First-principles data

r2SCAN meta-GGA predicts that substitutional Zr on the Ta site in amorphous TaB2 (mean over sites) (remark: a learned potential made the glass) has a Bader charge on the Zr atom of 1.63 e, a V_Bader(Zr) of 11.6 Å3, a Zr magnetic moment of 0 μ_B and a nearest-neighbour distance from Zr of 2.29 Å. harmonic transition-state theory on r²SCAN+rVV10//rev-vdW-DF2 gives the reaction IrO(Cp)* → IrO* + (Cp)* on Ir(211) (remark: the same calculation in rev-vdW-DF2 missed its lab check on barriers; an adsorbate's ring lies on the surface, and has nearly left its metal; no saddle, as the path falls straight to the products) a log10 of the forward rate constant in s⁻¹ at 200 °C of 13.0, a log10 of the forward rate constant in s⁻¹ at 300 °C of 13.1 and a log10 of the forward rate constant in s⁻¹ at 400 °C of 13.1. harmonic transition-state theory on RPBE//rev-vdW-DF2 predicts that the reaction Co(CH2CHCH2)(CO)3* → Co(CH2CHCH2)(CO)2* + CO* on Si-terminated CoSi2(111) precovered with 16.1 Si per nm² (1.49 nm² cell) (remark: the barrier may be too high, as the path starts above the reactants' lowest state; only an estimate, as no saddle converged; may be too fast, as any rise to the separated fragments isn't counted) has a log10 of the forward rate constant in s⁻¹ at 200 °C of 2.3, a log10 of the forward rate constant in s⁻¹ at 300 °C of 4.5, a log10 of the forward rate constant in s⁻¹ at 400 °C of 6.0 and a log10 of the reactive uptake coefficient per gas-surface collision at T = 300 °C of -13.8. RPBE//r²SCAN+rVV10 gives the etch step (*Ge)SiBr3 + Br(g) → *Ge• + SiBr4(g) (Br• breaking the last Si-Ge back bond, from the Si side) on Ge(111), with one H on each top Ge atom (1.25 nm² cell) (remark: r2SCAN+rVV10 missed its lab check on barriers; a barrierless path may exist; its electronic state is in doubt; semilocal DFT tends to lower or remove radicals' barriers; the gas has taken charge in one state, which semilocal DFT tends to put too low) an activation energy from the adsorbed state of 0.24 eV. r²SCAN+rVV10 gives Zr_1 on Ru(10-10) (remark: this method missed its lab check on barriers; the slab's magnetism may be an artefact) a lowest-barrier direction's hop activation energy of 0.080 eV and a hopping diffusion barrier along the second easiest direction of 1.276 eV. HSE06 hybrid DFT gives Sc-site Bi in monoclinic ordered Sc0.125Al0.875N (No. 8) (an ordered alloy) (remark: spin-orbit coupling matters here, and is left out; the host's gap may be too narrow) a (2+/1+) defect level above the top of the valence band of 2.30 eV, a (2+/1+) defect level below the bottom of the conduction band of 3.05 eV, a (1+/0) defect level above the top of the valence band of 2.88 eV and a (1+/0) defect level below the bottom of the conduction band of 2.46 eV. B3LYP-D4/C-PCM gives the first activated complex formed when an aqueous HF2⁻ ion breaks the titanium–oxygen bond of the TiO2 model compound Ti(OH)3-OTi(OH)3 (6 further explicit waters, etchant at 1 mol/L, a path on which the metal first binds the new group; at this point: Ti-F forms) a distance between the central Ti and the leaving O of 1.796 Å, an absolute value of the imaginary frequency of 106 cm^-1, a Ti-F distance (forming bond) of 2.769 Å and an angle between the forming bond and the leaving-group bond of 80 degrees. r²SCAN+rVV10 predicts that the band of the bend of OH bonded to two Hf (the 4th highest in wavenumber of 7 such; one mode per cell) at the reacting site after the step O-HfCl3* + H2O → O-HfCl2(OH)* + HCl (earlier: HfCl4 binds at O-H and loses Cl as HCl) on amorphous HfO2 with 6.7 OH/nm² (1.2 nm² cell) (remark: such values missed their lab check in r2SCAN+rVV10; one small patch, and a learned potential made the glass; the product may have lower forms) has a harmonic frequency of 808 cm^-1. RPBE//rev-vdW-DF2 gives the reaction MoCl4(gas) + 8 SiH2I2(gas) ⟶ MoSi2(solid) + 4 SiI4(gas) + 2 SiCl2(gas) + 8 H2(gas) (remark: this method missed its lab check, putting depositions too far uphill) a ΔE_el for the reaction of -0.35 eV, a Gibbs free energy of reaction at 200 °C and 1 bar partial pressure of each gas of -2.61 eV, a Gibbs free energy of reaction at 300 °C and 1 bar partial pressure of each gas of -3.02 eV and a Gibbs free energy of reaction at 400 °C and 1 bar partial pressure of each gas of -3.44 eV. r2SCAN meta-GGA gives a defect pair of In-site Ga and an In-site vacancy in bixbyite indium oxide (on the In site with 6 O neighbours at a mean 2.19 Å and the In site with 6 O neighbours at a mean 2.19 Å, net spin 1 μB at charge 0 and 0 μB at charge -1) a generalized coordinate change ΔQ, charge states 0/-1 of 3.28 amu^½ Å and a maximum ionic displacement between the 0 and -1 charge states of 0.14 Å. HSE06 hybrid DFT gives Pt on Mg's site in MgZn3Se4 (P-43m) (an ordered alloy, with the pure elements as reservoirs) (remark: a hybrid suits this metal reservoir poorly; not checked against measurements) a defect formation energy E^f for a mid-gap Fermi level of 3.80 eV, a preferred defect charge q with the electron chemical potential at mid-gap of 0.00 e, a formation energy in the +1 charge state with the Fermi level at the valence band maximum of 2.99 eV, a formation energy in the 0 charge state with the Fermi level at the valence band maximum of 3.80 eV, a formation energy in the -1 charge state with the Fermi level at the valence band maximum of 5.58 eV and a formation energy in the -2 charge state with the Fermi level at the valence band maximum of 8.11 eV. rev-vdW-DF2 predicts that the band of the O-H stretch of weakly hydrogen-bonded OH bonded to Si (the lower in wavenumber of 2 such; 2 modes per cell) at the reacting site before the step O-H* + SiPh(OMe)3 → O-SiPh(OMe)2* + MeOH on α-cristobalite SiO2(101) with 4.9 single silanols per nm² (1.6 nm² cell) (remark: such values missed their lab check in r2SCAN+rVV10) has an intensity-weighted centroid of the harmonic frequencies of 3539 cm^-1. HSE06-D3(BJ)//r²SCAN+rVV10 gives the etch step (*Ge)(*Si)(*SiCl)GeCl + Cl(g) → (*Si)(*SiCl)GeCl2 + *Ge• (Cl• breaking the Ge-Ge back bond) on Si0.5Ge0.5(100)-(2×1), with one Cl on each dimer atom (at a site where one Ge atom starts bonded to Cl at 2.16, Si at 2.41, Si at 2.47, Ge at 2.44 Å, 1.22 nm² cell) (remark: this method missed its lab check on barriers; its electronic state is in doubt; one random arrangement of the alloy; other bonds change too; semilocal DFT tends to lower or remove radicals' barriers; the saddle may be that of another motion; without the halogen atom's spin-orbit coupling) a TS energy relative to separated reactants of -0.21 eV. r²SCAN+rVV10 predicts that a top Zr atom (originally bonded to 6 F; already out on the surface, 6.4 Å from its lattice site) carrying 2 SCH3 (the surface has 2 F fewer) on fluorinated monoclinic ZrO2(-111) surface at a F coverage of 18.0 nm⁻² (in a rebuilt form of the surface, 1.33 nm² cell) (remark: a state may be metastable; includes a rearrangement of the surface; the surface has many rebuilt forms, and lower ones may exist; the surface is metastable, as it has a lower form) has a Zr Bader charge of 2.64 e, an overall QTAIM (Bader) charge of the ligands of -0.89 e, a Zr atom outward displacement of -0.18 Å, a shortest zirconium–surface bond length of 2.17 Å and a number of bonds anchoring the zirconium atom to the surface that remain of 2. r2SCAN meta-GGA predicts that N on P's site next to a vacancy of P in zinc-blende GaP (F-43m) (charge +3, Cs symmetry, atom: the defect's N, with 4 Ga as neighbours) has an Einstein frequency along the stiffest axis (all other atoms fixed) of 542 cm^-1, a ν̃_E (intermediate-stiffness axis, all other atoms fixed) of 462 cm^-1 and a ν̃_E (softest axis, all other atoms fixed) of 415 cm^-1. r2SCAN meta-GGA predicts that diffusion of the pair of substitutional Cu and a vacancy on Si sites along the (114)[1-10] symmetric tilt grain boundary in C11b WSi2 (remark: not checked against measurements) has a defect segregation energy, E_seg, from the WSi2 bulk to the boundary (negative for attraction) of -3.02 eV. LAK on r²SCAN geometries predicts that an O atom (bonded to 2 In and 1 Zn; to 1 In, 1 Ga and 1 Zn without the defect; 2.88 Å from the defect) at an O vacancy (charge +2; the missing O was bonded to 1 Ga and 2 Zn; nearest metals Zn at 2.0 Å, Ga at 2.4 Å, Zn at 2.7 Å, Zn at 2.8 Å and Ga at 3.3 Å) in amorphous oxide with a metal composition of In:Ga:Zn = 2:1:3 (remark: such values missed their lab check; a learned potential made the glass; includes a lasting rearrangement of the glass) has a ¹⁷O C_Q of 4.93 MHz. RPBE on r²SCAN+rVV10 geometries predicts that one Re atom on a free-standing trigonal-prismatic (1H) WSe2 monolayer with two adjacent Se top-bottom pairs missing (remark: not checked against measurements; leaving the opening costs more; at its deepest site the atom has taken the place of one W, which it pushed off) has a permeation barrier across the sheet, referenced to the lowest-energy site of 0.91 eV. r²SCAN ΔSCF predicts that a Ga atom (neighbours O at 1.81, 1.83, 1.85 and 1.87 Å; nearest metal Zn at 3.17 Å; 2.56 Å from the defect) at interstitial H (charge +1; as a hydroxyl; nearest metals Ga at 2.4 Å, Zn at 2.5 Å, Ga at 2.6 Å, Zn at 3.1 Å and Zn at 3.1 Å) in amorphous Ga-Zn oxide (Ga:Zn = 1:1) (remark: not checked against measurements; a learned potential made the glass; includes a lasting rearrangement of the glass; without the cell's charged background, about 0.2 eV higher per unit of positive charge) has a Ga 2p BE shift vs. mean Ga BE of the defect-free film of 0.22 eV. r2SCAN meta-GGA gives Zn on C's site in V2AlC (P63/mmc) (remark: not checked against measurements) a Zn impurity formation energy, referenced to bulk Zn and diamond of 5.97 eV. r²SCAN+rVV10 predicts that the ligand transfer F* + BCl3 → Cl* + BFCl2, which hands Cl to a top Zr atom (originally bonded to 5 F and 3 O; already with 1 Cl in place of as many F) on fluorinated monoclinic ZrO2(-111), with 18.0 F per nm² (1.33 nm² cell) (remark: this method missed its lab check on barriers; a lower path may exist; a surface atom is also pulled from its site; the starting surface has a lower form; the surface is metastable, as it has a lower form) has an activation energy from the adsorbed state of 0.93 eV, a TS energy relative to separated reactants of 0.49 eV, an E_a,rev (from the adsorbed products) of 0.59 eV and a largest cumulative energy rise from any state to a later one on the reaction and desorption pathway of 0.93 eV. ωB97M-V/SMD//B3LYP-D4 gives the second transition state in the aqueous cleavage of the Si-O bond of Si(OH)3-OAs(OH)2 (a cluster model of arsenic-doped oxide) by H2F3⁻ (3 further explicit waters, etchant at 1 mol/L, associative path; at this point: H transfer) a Si–O(leaving group) Wiberg bond index of 0.47, an intrinsic atomic orbital partial charge on the central silicon atom of 1.91 e and a net atomic charge of the leaving O from IAO population analysis of -0.85 e. r2SCAN meta-GGA gives an In atom (neighbours O at 2.15, 2.28, 2.29, 2.29 and 2.35 Å; H at 1.73 Å; nearest metal Ga at 3.16 Å; 1.73 Å from the defect) at interstitial H (charge -1; as H on metal; nearest metals In at 1.7 Å, Ga at 2.4 Å, Ga at 2.9 Å, In at 2.9 Å and In at 3.2 Å) in amorphous oxide with a metal composition of In:Ga:Zn = 3:1:1 (remark: such values missed their lab check, which had only other elements; a learned potential made the glass; usually not the lowest form at this charge) a C_Q (e²qQ/h) of ¹¹⁵In of -323 MHz and an electric field gradient asymmetry parameter of 0.20. r²SCAN ΔSCF on r²SCAN+rVV10 geometries gives a surface O atom (bonded to 2 La, and to Zr of the adsorbate; 0.3 Å below the adsorbate-free surface's top heavy atom) beside the adsorbed product of the step O-H* + Zr(NMe2)4 → O-Zr(NMe2)3* + HNMe2 on hydroxylated hexagonal La2O3(0001), with 10.0 OH per nm² (coverage 0.83 per nm²) (remark: its lab check passed, but had no case like this; one of several forms of this termination; the surface is metastable, as it has a lower form; the substrate's O line converged slowly; the product may have lower forms) an initial-state part of BE(O 1s) − BE(substrate O 1s) of 0.06 eV. r²SCAN on HSE06 geometries predicts that a defect pair of Ga-site Al and Ga-site Li in wurtzite gallium nitride (charge -1, spin 1/2, about C1 symmetry, nucleus: N with 3 Ga at 1.94 Å, with the most spin) (remark: in a test radical the isotropic part was over 25% off the all-electron value) has an a_iso(¹⁴N) of 50.6 MHz and a dipolar hyperfine coupling T of ¹⁴N (A∥ = A_iso + 2T) of 33.7 MHz. HSE06 hybrid DFT gives Se-site Si in tetragonal ordered Mg0.5Zn0.5Se (No. 115) (an ordered alloy) (remark: this charge state isn't settled) a distance between Si and its nearest neighbor Se in the +4 charge state of 2.37 Å, a displacement of Si from the lattice site in charge state +4 of 2.31 Å, a distance between Si and its nearest neighbor Zn in the +2 charge state of 2.31 Å, a displacement of Si from the lattice site in charge state +2 of 1.96 Å, a distance between Si and its nearest neighbor Zn in the 0 charge state of 2.39 Å and a displacement of Si from the lattice site in charge state 0 of 0.20 Å. HSE06 + transition-state theory with r²SCAN prefactors gives hydrogen interstitial defect in amorphous In-Sn-Zn oxide of metal composition In:Sn:Zn = 4:1:1 (mean over samples) (remark: a learned potential made the glass; the activation energy is too high, to judge by measurements on In-Ga-Zn oxides) an E_a of defect diffusion in charge state +1, 100–400 °C of 1.21 eV. r²SCAN+rVV10 gives one F atom on suspended graphene containing a double vacancy with its 4 rim C atoms replaced by O (remark: r2SCAN+rVV10 missed the one such barrier measured) a TS energy for crossing the sheet (free-atom reference) of 1.32 eV, an energy at the penetration saddle point, ½ F2 reference of 2.16 eV and an energy relative to an adatom on the pristine sheet, at the transition state for passing through of 2.84 eV. r2SCAN meta-GGA predicts that an O atom (bonded to 2 Ga and 1 Zn; 3.08 Å from the defect) at an O vacancy holding two H (charge +2; as one H on metal and a hydroxyl; the missing O was bonded to 2 Ga and 2 Zn; nearest metals Zn at 1.5 Å, Ga at 1.9 Å, Zn at 2.2 Å, Ga at 2.3 Å and Ga at 3.3 Å) in amorphous oxide with a metal composition of In:Ga:Zn = 1:3:2 (remark: such values missed their lab check; a learned potential made the glass) has a ¹⁷O C_Q of 5.03 MHz and an electric field gradient asymmetry parameter of 0.32. HSE06 (partly with r²SCAN force constants) + T-matrix predicts that Sr on Ga's site in ZnInGaO4 (R3m) (ordered model, charge -1) (remark: not checked against measurements; the defect's scattering is probably a little low; a charged defect's resonance can depend on the cell's size; the real, disordered material conducts heat much less well) has a lowest resonant phonon-scattering frequency, sharp or broad, from the scattering phase shifts of 2.1 THz. r2SCAN meta-GGA gives the 21 O atoms (those within 4 Å of the defect) at an O vacancy with one H 4.4 Å away (charge -1; as H on metal; the missing O was bonded to 3 In; the metals nearest to the vacant site are In at 1.5 Å, In at 2.2 Å, Ga at 2.5 Å, In at 2.7 Å and In at 3.5 Å) in amorphous oxide with a metal composition of In:Ga:Zn = 3:1:2 (remark: not checked against measurements; a learned potential made the glass; it may ionize in a larger cell; metals trap two of the electrons, and in HSE06 such forms are almost never as stable as charge +1; includes a lasting rearrangement of the glass; without the cell's charged background, about 0.2 eV higher per unit of positive charge) an initial-state ⟨E_B(defect) − E_B(no defect)⟩ for the O 1s level of the same atoms of 0.02 eV. rev-vdW-DF2 predicts that NH3 on Al/Co-terminated CoAl(110) with 3.3 preadsorbed I atoms/nm² (0.91 nm² cell) (remark: this method missed its lab check on clean surfaces) has an adsorption energy E_ads (negative = bound) of -1.06 eV and a shift in adsorption energy vs. the clean surface (positive if weaker) of -0.11 eV.